Computed values

[r2SCAN+rVV10] adsorbate-free Cu(111), surface Cu atom (bonded to 9 Cu, and to F of the adsorbate; 0.1 Å above the adsorbate-free surface's top heavy atom; one of 2 alike) beside intact adsorbed HfF4, surface coverage 1.14 nm⁻²: min. Cu-Cu bond distance = 2.51 Å, d_max(Cu–Cu) = 2.57 Å, Cu–F bond length to the adsorbate = 2.15 Å
[LAK on r2SCAN geometries] amorphous InGaZnO_x (In/Ga/Zn molar ratio 2/3/1), O atom (bonded to 1 In and 2 Ga; to 1 In, 2 Ga and 1 Zn without the defect; 2.48 Å from the defect) at an O vacancy (charge 0; the missing O was bonded to 2 In and 1 Ga; nearest metals In at 2.2 Å, In at 2.3 Å, Ga at 2.9 Å, In at 3.0 Å and Zn at 3.4 Å) (remark: such values missed their lab check; a learned potential made the glass; it may ionize in a larger cell): ¹⁷O quadrupolar coupling constant C_Q = 3.09 MHz
[scalar-relativistic r2SCAN] isolated neutral Ca–Sc atom pair, lowest state found, repulsive part of V(R), classical collision of moving Sc with stationary Ca, lab-frame projectile energy (remark: not checked against measurements): nuclear stopping power per unit atomic number density at 212 eV = 368 eV Å², nuclear stopping power per unit atomic number density at 637 eV = 625 eV Å², nuclear stopping power per unit atomic number density at 2122 eV = 1020 eV Å², nuclear stopping power per unit atomic number density at 6365 eV = 1380 eV Å²
[r2SCAN+rVV10] ClF₃ adsorbed on a β-Si₃N₄(0001) surface terminated with 6.0 NH₂ nm⁻² and 6.0 NH nm⁻², adsorbed without dissociation, 0.67/nm² (remark: at best metastable, as a reacted form is lower in r2SCAN+rVV10): shortest bond from adsorbate Cl to surface N = 2.04 Å, shortest N-H···F hydrogen bond length, from surface H to acceptor F = 2.12 Å, largest Cl-F bond length change, adsorbed minus free molecule = 0.227 Å
[r2SCAN+rVV10//rev-vdW-DF2] cleavage of bromine from surface-bound SiBr₂CH₃, with SiBrCH₃ and Br both staying adsorbed, on NbSi₂(10-12) terminated by silicon (remark: the same calculation in rev-vdW-DF2 missed its lab check; no saddle, as the path falls straight to the products): maximum energy along the proposed reaction path, relative to the adsorbed reactant = 0.09 eV
[rev-vdW-DF2] dissociation of adsorbed SiH₂Cl₂ into adsorbed SiHCl₂ and an adsorbed H atom on Si-terminated IrSi(011) (axes b < a < c) (remark: not checked against measurements): reaction energy E_rxn, non-interacting separate adsorbates = -1.63 eV
[PBE0-D3(BJ)//ωB97X-D3(BJ)] gas-phase dissociative electron attachment e⁻ + GeMe3I → GeMe2I⁻ + CH3 (remark: not checked against measurements): thermochemical onset at 0 K = 1.13 eV
[harmonic transition-state theory on optB88-vdW//rev-vdW-DF2] cleavage of chlorine from surface-bound RuCl₂(CO), with RuCl(CO) and Cl both staying adsorbed, on RuAl(100) terminated by aluminum (remark: the same calculation in rev-vdW-DF2 missed its lab check on barriers): log10 k_f(200 °C) in s⁻¹ = 11.4, log10 k_f(300 °C) in s⁻¹ = 11.6, log10 k_f(400 °C) in s⁻¹ = 11.8, log10 of the reverse reaction rate per site in s⁻¹ at unit coverages and 300 °C = 8.6
[r2SCAN+rVV10] EtNH2 adsorbed on Ru(0001), with a full layer of H in fcc hollows, coverage 0.99 per nm², intact: q_ads (Bader, net) = 0.16 e, work function shift upon adsorption = -1.11 eV
[ωB97M-V//ωB97X-D3(BJ)] gas-phase dissociation HfCpBr → HfCp + Br (remark: not checked against measurements; a ground state's spin is unsure; spin-contaminated): BDE at 0 K = 4.75 eV
[HSE06 on r2SCAN geometries] non-crystalline Ga-Zn oxide of metal composition Ga:Zn = 1:2, Zn atom (bonded to 4 O; 3.34 Å from the defect) at an O vacancy holding one H (charge -1; as H on metal; the missing O was bonded to 2 Ga and 1 Zn; nearest metals Zn at 1.6 Å, Ga at 1.8 Å, Zn at 3.0 Å, Ga at 3.2 Å and Zn at 3.3 Å) (remark: such values missed their lab check; a learned potential made the glass; metals trap two of the electrons, and in HSE06 such forms are almost never as stable as charge +1): electric quadrupole interaction constant C_Q(⁶⁷Zn) = -19.0 MHz
[HSE06 + Boltzmann transport with a constant mean free path] hexagonal close-packed Re, cell and coordinates from the r²SCAN meta-GGA (remark: the same calculation in r2SCAN missed its lab check; the lattice has imaginary phonons at 295 K in one or more functionals): apparent carrier density 1/(e·abs(⟨R_H⟩)) at 295 K = 14.2 ×10²² cm⁻³, Hall mobility per nm of mean free path at 295 K = 0.696 cm²/Vs
[B2GP-PLYP-D3(BJ)//ωB97X-D3(BJ)] dissociative electron capture by gaseous CFClBr to give CFBr + Cl⁻ (remark: not checked against measurements): thermochemical onset at 0 K = -0.90 eV
[HSE06//r2SCAN+rVV10] AlN(10-10), with one NH2 on each top Al and one H on each top N, after adsorbing 4.3 HF per nm², reaction HF(g) → HF(surface, split or whole), surface area of 0.93 nm² per cell (remark: not checked against measurements): average reaction energy from zero to this coverage = -1.54 eV, mean differential reaction energy over the coverage step from 2.2 per nm² to this coverage = -1.40 eV
[LDA on r2SCAN+rVV10 geometries] 8-cation-layer α-Al₂O₃(01-12) slab (corundum, R-3c) in vacuum, Miller indices referred to a 4.8 × 4.8 × 13.0 Å cell, under -2% biaxial strain, clean surfaces (remark: not checked against measurements): E_surf (mean of both faces, relative to the equally strained crystal) = 2.08 J/m², energy relative to the bulk α (corundum, R-3c) phase without strain = 398.7 meV per cation, energy of the equally strained crystal that it was cut from relative to the bulk α (corundum, R-3c) phase without strain = 19.4 meV per cation, absolute vacuum-level difference between the two surfaces = 0.00 eV
[HSE06] cubic ordered In₀.₇₅Al₀.₂₅As [P-43m], Y atom occupying an Al lattice site (Y_Al), ordered phase of the alloy: only stable charge state q = 0.00 e
[RPBE] diffusion of the Sc self-interstitial along the coincidence interface of Al3Sc(111) with N-terminated TiN(111), surface cell ratio 1:4, misorientation 0°, ε1 = -3.4% and ε2 = -3.4% in TiN (remark: the same calculation in r2SCAN missed its lab check; an idealized interface; the defect's lowest form includes an antisite, and might come apart; a path might leave an antisite behind): ΔE_m ([10-1]) = 2.40 eV, ΔE_m ([-12-1]) = 2.40 eV, lowest activation energy for migration along the boundary minus that in the bulk = 1.61 eV, migration barrier in the easiest direction minus the bulk's, plus the segregation energy = -0.24 eV
[HSE06 (partly with r2SCAN force constants) + T-matrix and Boltzmann transport] AsGa, C atom occupying a Ga lattice site (C_Ga), q = +1, without phonon-carrier scattering (remark: the same calculation in r2SCAN missed its lab check on dopants that give free carriers; the defect's scattering is probably a little low): defect concentration at which κ_latt(300 K) is 10% below its defect-free value = 1.8e+19 cm^-3, defect concentration at which κ_latt(300 K) is 50% below its defect-free value = 3.3e+20 cm^-3
[optB88-vdW//rev-vdW-DF2] the reaction Al(N(CH3)2)(iPr-amd)* → Al(iPr-amd)* + N(CH3)2* on Al/Ni-terminated NiAl(110), iPr-amd: N,N'-diisopropylacetamidinate (remark: this method puts whole depositions too far uphill): reaction energy E_rxn, non-interacting separate adsorbates = 0.75 eV
[RPA+rSE@PBEsol//r2SCAN+rVV10] H₂S on a fluorinated bixbyite In₂O₃(111) slab with 3.4 F in bridging sites per nm², adsorbed without dissociation, 0.56/nm² (remark: not checked against measurements; at best metastable, as a reacted form is lower in r2SCAN+rVV10): E_ads (negative for stable adsorption) = -0.76 eV
[rev-vdW-DF2//r2SCAN+rVV10] non-crystalline HfO₂ with 6.7 surface OH groups per square nanometer, reaction Hf(NMe2)4 → HfC8H24N4(H)* (in which the surface's O-H bond parts, with what it took from the surface in brackets; Hf(NMe2)4 = tetrakis(dimethylamido)hafnium) at a full inhibitor layer of 1,2,4-triazole (bound by triazole + OH* → C2H2N3* + H2O; 4.2 per nm²), A = 1.19 nm² per cell (remark: not checked against measurements; one patch of a glass that a learned potential made): transition-state level, with the zero of energy at the separated reactants = -0.60 eV, transition-state energy relative to the adsorbed state = 0.53 eV, TS energy on the inhibited surface relative to that on the uninhibited surface, each at its best site = 1.27 eV, reaction energy from the separated reactants to the adsorbed products = -1.87 eV
[rev-vdW-DF2//r2SCAN+rVV10] amorphous SiO2 with 4.1 OH per nm², bis(acetylacetonato)dicarbonylruthenium adsorbed on a full inhibitor layer of acetic acid (bound by AcOH + OH* → C2H3O2* + H2O; 3.4 per nm²), 1.45 nm² cell (remark: not checked against measurements; crowded by its periodic images; one patch of a glass that a learned potential made; the slab has a lower form): ΔE_ads for the molecularly adsorbed state (negative = stable) = -0.90 eV
[transition-state theory on r2SCAN+rVV10] FSG (SiOF) with 7 at.% F (modeled as Si₃₆F₈O₆₈), reaction Si-O + H2 → Si-H + H-O of one molecule with one Si-O bond, single typical site: bond length 1.62 Å, Si under attack with 4 O neighbors, departing O with 2 Si neighbors and a bond angle of 142° (remark: not checked against measurements; the glass is a bond-switching model; no tunnelling or back reaction): log10(A/s⁻¹) at 900 °C (ZPE term included in A) = 8.5
[a collision-limit estimate on CCSD(T)//PBE0-D3(BJ)] gas-phase reaction W(OH)5 → W(OH)4 + OH (remark: not checked against measurements): log10 of the upper limit to the high-pressure-limit rate constant (s⁻¹) at 200 °C = -25.7, log10 of the upper limit to the high-pressure-limit rate constant (s⁻¹) at 300 °C = -18.1, log10 of the upper limit to the high-pressure-limit rate constant (s⁻¹) at 400 °C = -12.7
[r2SCAN on r2SCAN+rVV10 geometries] adsorbate-free Pt(111), C atom (in C9H9O3Ru; bonded to 3 C and Ru; one of 2 alike) of the adsorbed product of the step Ru(dmbd)(CO)3 → C9H9O3Ru* + H* (Ru(dmbd)(CO)3 dissociates at a C-H bond of one of the diene's methyls; dmbd = 2,3-dimethylbutadiene), surface coverage 0.94 nm⁻² (remark: the program warned about the relaxation's electronic state; the product may have lower forms): net Bader charge of the carbon atom in the ground state = -0.11 e, Bader charge on C in the core-hole state, including the charge of the hole = -1.21 e, adsorbate's uptake of Bader electrons in response to core ionisation (overstates the charge transfer) = 0.84
[DD-PBE0 on HSE06 geometries] zinc-blende Si₀.₅Ge₀.₅, vacancy on the Si sublattice (V_Si), an ordered alloy, charge +1, spin 1/2, about C3v symmetry, nucleus: Si with 4 Ge at 2.40 to 2.41 Å, 2.41 Å from the atom with the most spin, mean of 3 alike (remark: sensitive to the k-mesh): spin density integrated over the atom's Voronoi cell = 0.043 electrons
[r²SCAN] amorphous InGaZnO_x (In/Ga/Zn molar ratio 3/2/1), O atom (bonded to 2 In and 1 Ga; to 3 In and 1 Ga without the defect; 2.27 Å from the defect) at an O vacancy (charge +2; the missing O was bonded to 2 In and 2 Ga; nearest metals In at 2.2 Å, Ga at 2.2 Å, Ga at 2.3 Å, In at 2.4 Å and In at 3.0 Å) (remark: not checked against measurements; a learned potential made the glass; includes a lasting rearrangement of the glass; without the cell's charged background, about 0.2 eV higher per unit of positive charge; with the core hole its sign may differ): O 1s binding energy shift in the initial-state approximation, relative to the O mean in the pristine film = -0.05 eV, ΔE_B(O 1s, initial state) with respect to the same site in the defect-free cell = -0.72 eV
[RPBE on rescaled r2SCAN geometries] Al [Fm-3m], free-standing 2.96 nm thick (110) film, 21 atomic layers (remark: this method missed its lab check on elements' work functions): work function = 3.99 eV
[RPBE on r2SCAN+rVV10 geometries] MFM capacitor at V = 0 (film: Pca21 Hf₀.₅Zr₀.₅O₂ (001), both electrodes: W (110)), MFM stack with abrupt interfaces, single-domain ordered-alloy FE of 8 cation layers, BCC tungsten strained to the FE lattice, P counted from nonpolar cubic fluorite (remark: the same calculation in HSE06 missed its lab check): electron barrier height for polarization directed away from the interface = 1.44 eV, electron Schottky barrier height with polarization pointing toward the interface = 1.69 eV, hole SBH at the interface on the tail side of the polarization vector = 2.72 eV, hole injection barrier at the electrode to which the polarization points = 2.47 eV
[DD-r2SCAN] beta-Ga₂O₃, Ga interstitial (Gaᵢ), net magnetization 1 μB (q = +2), 0 μB (q = +1) (remark: one charge is never the lowest (negative U); the host also self-traps holes; such values missed their lab check): E_em for hole capture at q = +1 (vertical, if radiative) = 2.93 eV, vertical optical transition energy for hole ionization at q = +2 = 5.43 eV
[r2SCAN+rVV10] W on Ti(0001) in pseudomorphic registry, 3 ML film (remark: the slab's magnetism may be an artefact): work function = 4.63 eV, nearest-neighbour distance between first-layer atoms and substrate Ti atoms = 2.67 Å, absolute value of the Hirshfeld-projected spin moment per atom, top layer = 0.00 μ_B, first moment of the top layer's d-projected DOS relative to E_F = 0.05 eV
[TASK on r2SCAN+rVV10 geometries] ferroelectric orthorhombic (Pca2_1) Hf₀.₅Zr₀.₅O₂(001) sandwiched between short-circuited Si-terminated CoSi₂(001) electrodes, 8 cation planes thick, ordered alloy, fluorite-type CoSi2 strained to fit the film, abrupt single-domain model, polarization counted from cubic fluorite, with 1 O removed for each outermost cation at its top interface, polarized away from the top interface (remark: not checked against measurements; the electrode is strained by up to 5.1%): normal component of the electric field within the film (negative if directed against the polarisation) = 0.1 MV/cm